amorphous InGaZnO4, O atom (bonded to 2 In, 1 Ga and 1 Zn at 1.94 to 2.24 Å), defect-free, quenched sample 1 by DFT (r2SCAN) (remark: such values missed their lab check; a learned potential made the glass) -> quadrupole coupling C_Q of ¹⁷O -1.67 MHz, field-gradient asymmetry η 0.36
clean Si(001)-(2×1) surface, εxx = εyy = +1.5%, reaction C (adatom) + Si (top layer) → C (top layer) + Si (adatom) (an adatom's exchange into the top layer), 2.44 nm² surface cell by transition-state theory on rev-vdW-DF2//r²SCAN+rVV10 (remark: not checked against measurements; a bare dimer is flat rather than buckled in some state; on this stretched face a flat dimer may be lower) -> log10 of the rate constant of crossing the barrier in s⁻¹ (from the start of the path, 400 °C) 7.0, log10 of the rate constant of crossing the barrier in s⁻¹ (from the start of the path, 600 °C) 8.4, log10 of the rate constant of crossing the barrier in s⁻¹ (from the start of the path, 800 °C) 9.3, log10 of the rate constant of crossing the barrier in s⁻¹ (from the start of the path, 1000 °C) 9.9
interstitial Si near the interface of SiO2 on Si3N4, 6.6 Å into the amorphous Si3N4 from interface 2, bonded to 4 N at charge +4, bonded to 1 H + 2 N + 1 Si at charge -2, Fermi level at the VBM of amorphous Si3N4, against Si by hybrid DFT (HSE06) (remark: one site in one model; the defect moves or rebonds away from this site; not converged with the cell's size; not checked against measurements) -> formation energy (charge +3) -4.23 eV, formation energy (charge +2) -3.64 eV
single Cs atom on suspended single-layer 1H-WSe2 with one V_Se in the top face by RPBE on r²SCAN+rVV10 geometries (remark: the same calculation in r2SCAN+rVV10 missed its lab check) -> binding energy (at its deepest site, against the free atom, positive if bound) 1.73 eV, energy relative to the free atom (at the transition state for passing through) 8.93 eV, energy relative to an adatom on the pristine sheet (at its deepest site) -1.11 eV, energy relative to an adatom on the pristine sheet (at the transition state for passing through) 9.56 eV
surface reaction CH2NCH2_ads → CH2N_ads + CH2_ads at the Hf/N-terminated (100) surface of HfN by harmonic transition-state theory on RPBE//rev-vdW-DF2 (remark: the program warned about an electronic state) -> log10 of the forward rate constant in s⁻¹ (200 °C) 2.1, log10 of the forward rate constant in s⁻¹ (300 °C) 4.0, log10 of the forward rate constant in s⁻¹ (400 °C) 5.3, log10 of the backward rate constant in s⁻¹ (300 °C, per site at unit coverages) 2.3
Y,Ti-codoped polar orthorhombic (Pca2_1) ZrO2 with Y on 6.25% and Ti on 3.12% of the cation sites and compensating vacancies on 1.56% of the O sites, zero external stress, one Zr29Y2TiO63 SQS supercell, one domain, index 1 for the long axis and 3 for the polar axis, pointing along P relative to fluorite by DFT-LDA (remark: not checked against measurements; functionals disagree widely) -> piezoelectric constant d33,f of a clamped film (along c) -4.02 pm/V
dissociation of adsorbed NHN into adsorbed N2 and H on Ir(111) by r²SCAN+rVV10//rev-vdW-DF2 (remark: the same calculation in rev-vdW-DF2 missed its lab check; the saddle is mainly another motion than the bond's breaking) -> activation barrier from the adsorbed reactant 0.76 eV
amorphous In-Ga-Zn-O (In:Ga:Zn = 3:1:2), O atom (bonded to 2 In and 2 Zn; 2.48 Å from the defect) at an O vacancy holding one H (charge -1; as H on metal; the missing O was bonded to 2 In, 1 Ga and 1 Zn; nearest metals Ga at 1.9 Å, Zn at 1.9 Å, In at 2.1 Å, In at 2.3 Å and In at 3.7 Å) by HSE06 on r²SCAN geometries (remark: such values missed their lab check; a learned potential made the glass; metals trap two of the electrons, and in HSE06 such forms are almost never as stable as charge +1) -> quadrupole coupling C_Q of ¹⁷O -2.59 MHz
Ba–Bi pair (neutral atoms, isolated), pair energy minus the sum of the isolated-atom energies, lowest state found by scalar-relativistic MP2 (remark: not checked against measurements; lacks spin-orbit coupling, which matters here) -> interaction energy (2 Å apart) 10.49 eV, interaction energy (2.2 Å apart) 4.438 eV, interaction energy (2.4 Å apart) 1.360 eV, interaction energy (2.6 Å apart) -0.043 eV, interaction energy (2.8 Å apart) -0.537 eV
gas-phase reaction Al(CH3CH(CH2)CH3)2(dmap) → AlH(CH3CH(CH2)CH3)(dmap) + CH3C(CH2)CH3, dmap: 1-dimethylamino-2-propoxide by rev-vdW-DF2//PBE0-D3(BJ) (remark: the same calculation in ωB97M-V missed its lab check on main-group barriers) -> activation enthalpy at 298 K (one step) 148.4 kJ/mol
a-Si3N4 with 4.3 NH2/nm² and 4.3 NH/nm², reaction [C7H5O2]* + Ru(EtCp)2 → EtCp* + [C7H5O2]Ru(EtCp) (Ru(EtCp)2 = bis(ethylcyclopentadienyl)ruthenium) at a full inhibitor layer of benzoic acid (bound by PhCOOH + NH2* → C7H5O2* + NH3; 4.3 per nm²), less one molecule per cell,, supercell area 1.16 nm², p_gas = 10 Pa by transition-state theory on r²SCAN+rVV10 (remark: not checked against measurements; from a constrained structure, not a true saddle; its edge-sharing tetrahedra may be unusually reactive; one patch of a glass that a learned potential made; the slab has a lower form; with estimated vibrations) -> log10 of the prefactor of the reaction from the adsorbed state in s⁻¹ (250 °C) 12.9, log10 of the rate constant of the reaction from the adsorbed state in s⁻¹ (250 °C) -54.5
one Cu atom on free-standing pristine monolayer 1H-MoS2, at 6% biaxial tension by HSE06+rVV10 on r²SCAN+rVV10 geometries (remark: not checked against measurements) -> barrier to pass through the sheet from where it lands 2.05 eV